Computed values

SnGeO<sub>4</sub> in Cmmm / GGA-PBEsol / ΔH<sub>f</sub>: -1.71 eV per atom
Nb<sub>2</sub>CN in P-3m1, neutral C vacancy, +2% biaxial strain in the (0001) plane, 36-atom supercell / GGA-PBEsol / mean radial displacement of the defect's first coordination shell (positive outward): 0.043 angstrom / max. displacement of host atoms: 0.101 angstrom
layered hexagonal AlN (0001), 10.5 Å thick film / HSE06@PBE / ionisation energy: 6.22 eV; vs observed: AlN (P63mc): ionisation energy = 9.5 eV (air-exposed epitaxial film, unchanged after sputter and anneal, synchrotron ARUPS)
GaIn<sub>2</sub>Sb<sub>3</sub> (11-20) in P3m1, 6.8 Å thick film / RPBE+D3 / CBM depth below vacuum: 4.17 eV
CoNi2Si6 in I4/mmm, (100) surface, 5.7 Å film / GGA-PBE / average nearest-neighbor distance ⟨d<sub>NN</sub>⟩: 2.318 angstrom / film thickness measured between the outermost atomic centers: 3.933 angstrom / shortest interatomic distance: 2.279 angstrom
W<sub>2</sub>LaNaO<sub>8</sub> in C2, neutral O vacancy (site 1 of 2), simulation box of 24 atoms / r2SCAN meta-GGA / mean radial displacement of the defect's first coordination shell (positive outward): 0.036 angstrom / max. displacement of host atoms: 0.180 angstrom
GaAlN<sub>2</sub> (10-10) in R-3m, 3.4 Å thick film / GGA-PBEsol / ionisation energy: 5.22 eV
Hg2STe in R3m, (11-20) surface, 4.4 Å film / DFT-LDA / CBM depth below vacuum: 4.30 eV